At the HSE06 on r²SCAN geometries level, an O atom (bonded to 1 In, 1 Ga and 1 Zn; 3.75 Å from the defect) at interstitial H (charge -1; as a hydroxyl; nearest metals Zn at 2.4 Å, Zn at 2.5 Å, Zn at 2.6 Å, In at 2.6 Å and Ga at 2.8 Å) in non-crystalline InGaZnO₄ (remark: such values missed their lab check; a learned potential made the glass; it may ionize in a larger cell; metals trap two of the electrons, and in HSE06 such forms are almost never as stable as charge +1; the sign means little, as η is near 1) shows a C_Q(¹⁷O) of -5.26 MHz.